Simulation summary

Q: What does BLYP give for BiRbO2 [R-3m]?
A: The volume is 19.9 A^3/atom.

Q: What does PBE+D3(BJ) give for SbNbCl8 [C2/m] (at 0.5 GPa)?
A: The volume is 25.8 A^3/atom.